GGA-PBE predicts that BaPd₂Te₂ (I4/mmm, No. 139) has a density ρ of 7.57 g/cm3, an energy relative to competing phases of 84 meV atom⁻¹, a cohesive energy of 3.65 eV/atom and a DOS(EF) of 0.56 per eV per atom.
r2SCAN+rVV10 predicts that Hg₁₅O₂ (R-3m, No. 166) (without spin polarization) has a density ρ of 12.64 g/cm3, a cohesive energy of 1.05 eV/atom and a DOS(EF) of 0.248 per eV per atom.
r2SCAN+rVV10 predicts that K5SbS4Cl2 (Amm2) has a density ρ of 2.25 g/cm3, an energy relative to competing phases of 54 meV atom⁻¹ and a cohesive energy of 3.29 eV/atom.
As measured, Na2O4S (Fddd) has a cohesive energy of 2877.2 kJ/mol (enthalpy of atomisation at 298.15 K). As measured, Na2O4S (thenardite, Fddd) has a density of 2.7 g/cm³ (specific gravity). r²SCAN predicts that Na₂O₄S (C2, No. 5) has a density ρ of 2.40 g/cm3 and a cohesive energy of 4.24 eV/atom.